Calculated properties

the reaction Al(CH3CH(CH2)CH3)2Cl* → Al(CH3CH(CH2)CH3)2* + Cl* on Al/Cu-terminated θ-CuAl2(101) | harmonic transition-state theory on optB88-vdW//rev-vdW-DF2 (remark: the same calculation in rev-vdW-DF2 missed its lab check on barriers) | log₁₀ of the forward rate constant k<sub>f</sub> (s⁻¹) at 200 °C: 12.4 | log₁₀ of the forward rate constant k<sub>f</sub> (s⁻¹) at 300 °C: 12.5 | log₁₀ of the forward rate constant k<sub>f</sub> (s⁻¹) at 400 °C: 12.5 | log₁₀(k_−1/s⁻¹), reverse step, per site with θ = 1 for each reacting adsorbate, T = 300 °C: 12.3 | log10 of the reaction probability per gas-surface collision at 300 °C: 0.0
CHF<sub>2</sub>* dissociation to CF<sub>2</sub>* + H* at the (100) surface of rhodium | harmonic transition-state theory on RPBE//rev-vdW-DF2 | log₁₀ of the forward rate constant k<sub>f</sub> (s⁻¹) at 200 °C: 10.2 | log₁₀ of the forward rate constant k<sub>f</sub> (s⁻¹) at 300 °C: 10.5 | log₁₀ of the forward rate constant k<sub>f</sub> (s⁻¹) at 400 °C: 10.8 | log₁₀(k_−1/s⁻¹), reverse step, per site with θ = 1 for each reacting adsorbate, T = 300 °C: 6.1
the reaction TaI* → Ta* + I* on Si-terminated TaSi2(10-12) precovered with 15.7 Si per nm², 1.53 nm² cell | harmonic transition-state theory on r2SCAN+rVV10//rev-vdW-DF2 (remark: the same calculation in rev-vdW-DF2 missed its lab check on clean surfaces' barriers; the surface itself rearranges; the layer rearranges into a lower form than its reference; counts from the reactant's rearranged layer; the top may be too high, as its layer is in a higher form than the reactant's; the layer is metastable) | log₁₀ of the forward rate constant k<sub>f</sub> (s⁻¹) at 200 °C: 1.6 | log₁₀ of the forward rate constant k<sub>f</sub> (s⁻¹) at 300 °C: 3.4 | log₁₀ of the forward rate constant k<sub>f</sub> (s⁻¹) at 400 °C: 4.7
the reaction MoH2(cyclo[CCHCHCHCH])(Cp)* → MoH2(Cp)* + cyclo[CCHCHCHCH]* on Mo(321) | harmonic transition-state theory on r2SCAN+rVV10//rev-vdW-DF2 (remark: the same calculation in rev-vdW-DF2 missed its lab check on barriers; an adsorbate's ring lies on the surface, and has nearly left its metal) | log₁₀ of the forward rate constant k<sub>f</sub> (s⁻¹) at 200 °C: 8.3 | log₁₀ of the forward rate constant k<sub>f</sub> (s⁻¹) at 300 °C: 9.1 | log₁₀ of the forward rate constant k<sub>f</sub> (s⁻¹) at 400 °C: 9.7
reaction AlH<sub>3</sub>Cl* → AlH<sub>2</sub>Cl* + H* on Al-terminated D023-ZrAl<sub>3</sub>(110) | harmonic transition-state theory on RPBE//rev-vdW-DF2 | log₁₀ of the forward rate constant k<sub>f</sub> (s⁻¹) at 200 °C: 13.0 | log₁₀ of the forward rate constant k<sub>f</sub> (s⁻¹) at 300 °C: 13.1 | log₁₀ of the forward rate constant k<sub>f</sub> (s⁻¹) at 400 °C: 13.1 | log₁₀(k_−1/s⁻¹), reverse step, per site with θ = 1 for each reacting adsorbate, T = 300 °C: 9.1
surface decomposition of CHC* to C2* + H* on the Al termination of NiAl(100) | harmonic transition-state theory on RPBE//rev-vdW-DF2 | log₁₀ of the forward rate constant k<sub>f</sub> (s⁻¹) at 200 °C: 0.9 | log₁₀ of the forward rate constant k<sub>f</sub> (s⁻¹) at 300 °C: 3.1 | log₁₀ of the forward rate constant k<sub>f</sub> (s⁻¹) at 400 °C: 4.6 | log₁₀(k_−1/s⁻¹), reverse step, per site with θ = 1 for each reacting adsorbate, T = 300 °C: 4.7
the reaction cyclo[C(CH2O)CHCHCHCH]* + O* → cyclo[C(CHO)CHCHCHCH]* + OH* on Pt(111) | harmonic transition-state theory on rev-vdW-DF2 (remark: this method missed its lab check on barriers) | log10(k<sub>f</sub>/s⁻¹) at 200 °C, per site at unit coverages: 2.0 | log10(k<sub>f</sub>/s⁻¹) at 300 °C, per site at unit coverages: 4.0 | log10(k<sub>f</sub>/s⁻¹) at 400 °C, per site at unit coverages: 5.4 | log₁₀(k_−1/s⁻¹), reverse step, per site with θ = 1 for each reacting adsorbate, T = 300 °C: -0.8
the reaction Al(CH3)3Cl* → Al(CH3)2Cl* + CH3* on W(110) | harmonic transition-state theory on rev-vdW-DF2 (remark: this method missed its lab check on barriers; a bond is so stretched that an adsorbate may be little more than its pieces) | log₁₀ of the forward rate constant k<sub>f</sub> (s⁻¹) at 200 °C: 12.3 | log₁₀ of the forward rate constant k<sub>f</sub> (s⁻¹) at 300 °C: 12.3 | log₁₀ of the forward rate constant k<sub>f</sub> (s⁻¹) at 400 °C: 12.4
reaction Ir(Me-amd)(CO)2* → Ir(CO)2* + Me-amd* on Ir(111) precovered with 5.0 C2H5 per nm², 1.61 nm² cell, Me-amd: N,N'-dimethylacetamidinate | harmonic transition-state theory on optB88-vdW//rev-vdW-DF2 (remark: the same calculation in rev-vdW-DF2 missed its lab check on clean surfaces' barriers; the barrier may be far too high, as the path may not begin at the reactant's lowest pose; the saddle has no imaginary mode on a rigid slab; the saddle is mainly another motion than the bond's breaking; may be too fast, as any rise to the separated fragments isn't counted) | log₁₀ of the forward rate constant k<sub>f</sub> (s⁻¹) at 200 °C: -4.6 | log₁₀ of the forward rate constant k<sub>f</sub> (s⁻¹) at 300 °C: -1.8 | log₁₀ of the forward rate constant k<sub>f</sub> (s⁻¹) at 400 °C: 0.1 | log10 of the unblocked reaction probability per gas-surface encounter at 300 °C (no blocking by the layer): -12.4
RuF5* → RuF4* + F* on RuAl(100), Al-terminated, 5.6 CH3 nm⁻² precoverage, 1.07 nm² cell | harmonic transition-state theory on RPBE//rev-vdW-DF2 (remark: the layer rearranges into a higher form than its reference, and a lower one may exist) | log₁₀ of the forward rate constant k<sub>f</sub> (s⁻¹) at 200 °C: 7.8 | log₁₀ of the forward rate constant k<sub>f</sub> (s⁻¹) at 300 °C: 8.8 | log₁₀ of the forward rate constant k<sub>f</sub> (s⁻¹) at 400 °C: 9.4 | log₁₀(k_−1/s⁻¹), reverse step, per site with θ = 1 for each reacting adsorbate, T = 300 °C: -4.7
the reaction Al(CH3)2Cl2* → Al(CH3)Cl2* + CH3* on Al/Cu-terminated η2-CuAl(001) (axes b < c < a) | harmonic transition-state theory on optB88-vdW//rev-vdW-DF2 (remark: the same calculation in rev-vdW-DF2 missed its lab check on barriers) | log₁₀ of the forward rate constant k<sub>f</sub> (s⁻¹) at 200 °C: 6.4 | log₁₀ of the forward rate constant k<sub>f</sub> (s⁻¹) at 300 °C: 7.2 | log₁₀ of the forward rate constant k<sub>f</sub> (s⁻¹) at 400 °C: 7.8 | log₁₀(k_−1/s⁻¹), reverse step, per site with θ = 1 for each reacting adsorbate, T = 300 °C: 3.1
*Hf(NH<sub>2</sub>)F → *Hf(NH)F + *H on the Hf/N-terminated HfN(100) facet | harmonic transition-state theory on r2SCAN+rVV10//rev-vdW-DF2 (remark: the same calculation in rev-vdW-DF2 missed its lab check on barriers; the barrier may be too low, as DFT didn't follow the whole path) | log₁₀ of the forward rate constant k<sub>f</sub> (s⁻¹) at 200 °C: 5.0 | log₁₀ of the forward rate constant k<sub>f</sub> (s⁻¹) at 300 °C: 6.4 | log₁₀ of the forward rate constant k<sub>f</sub> (s⁻¹) at 400 °C: 7.4 | log₁₀(k_−1/s⁻¹), reverse step, per site with θ = 1 for each reacting adsorbate, T = 300 °C: 0.3
reaction SiH3N(CH3)2* → N(CH3)2* + SiH3* on Si-terminated PtSi(011) (axes b < a < c) precovered with 6.3 Cl per nm², simulation cell of 1.58 nm² in the surface plane | harmonic transition-state theory on RPBE//rev-vdW-DF2 (remark: the surface itself rearranges; may be too fast, as any rise to the separated fragments isn't counted; the reactant is unbound in this method, so this means little) | log₁₀ of the forward rate constant k<sub>f</sub> (s⁻¹) at 200 °C: -14.9 | log₁₀ of the forward rate constant k<sub>f</sub> (s⁻¹) at 300 °C: -10.5 | log₁₀ of the forward rate constant k<sub>f</sub> (s⁻¹) at 400 °C: -7.4
the reaction Ru(PhEt)(chd)* → Ru(PhEt)* + chd* on Ru(0001) precovered with 3.8 NH per nm², 1.59 nm² cell, PhEt: ethylbenzene, chd: 1,3-cyclohexadiene | harmonic transition-state theory on r2SCAN+rVV10//rev-vdW-DF2 (remark: the same calculation in rev-vdW-DF2 missed its lab check on clean surfaces' barriers; the path may rise further; only an estimate, as no saddle converged; may be too fast, as any rise to the separated fragments isn't counted) | log₁₀ of the forward rate constant k<sub>f</sub> (s⁻¹) at 200 °C: -7.5 | log₁₀ of the forward rate constant k<sub>f</sub> (s⁻¹) at 300 °C: -4.1 | log₁₀ of the forward rate constant k<sub>f</sub> (s⁻¹) at 400 °C: -1.8 | log10 of the unblocked reaction probability per gas-surface encounter at 300 °C (no blocking by the layer): -6.9
reaction CH3* → CH2* + H* on Si-terminated NiSi2(111) precovered with 3.5 CH3 per nm², simulation cell of 1.15 nm² in the surface plane | harmonic transition-state theory on RPBE//rev-vdW-DF2 | log₁₀ of the forward rate constant k<sub>f</sub> (s⁻¹) at 200 °C: -5.7 | log₁₀ of the forward rate constant k<sub>f</sub> (s⁻¹) at 300 °C: -2.5 | log₁₀ of the forward rate constant k<sub>f</sub> (s⁻¹) at 400 °C: -0.3 | log₁₀(k_−1/s⁻¹), reverse step, per site with θ = 1 for each reacting adsorbate, T = 300 °C: 5.8
reaction Hf(cyclo[CCHCHCHCH])(CH3)2(Cp)* → Hf(CH3)2(Cp)* + cyclo[CCHCHCHCH]* on Si-terminated HfSi(210) (axes b < c < a) | harmonic transition-state theory on optB88-vdW//rev-vdW-DF2 (remark: the same calculation in rev-vdW-DF2 missed its lab check on barriers; an adsorbate's ring lies on the surface, and has nearly left its metal) | log₁₀ of the forward rate constant k<sub>f</sub> (s⁻¹) at 200 °C: 3.8 | log₁₀ of the forward rate constant k<sub>f</sub> (s⁻¹) at 300 °C: 5.5 | log₁₀ of the forward rate constant k<sub>f</sub> (s⁻¹) at 400 °C: 6.7